DFT results

Formula & Space group & Case & Theory & Volume [Å3/atom] \\
\hline
Y$_3$ZnGa$_2$ & I4/mmm & -1.5% biaxial strain parallel to (001) & SevenNet-0 (machine-learned potential) & 22.9 \\
MgHg$_5$S$_2$Te$_4$ & P3m1 & - & TM & 31.4 \\
ordered Pt$_3$Te$_{0.5}$Se$_{3.5}$ & Cm & - & r2SCAN+rVV10 & 20.5 \\
Y$_3$Sc$_3$Ta$_2$O$_{14}$ & C2 & - & DFT-PBEsol & 12.3 \\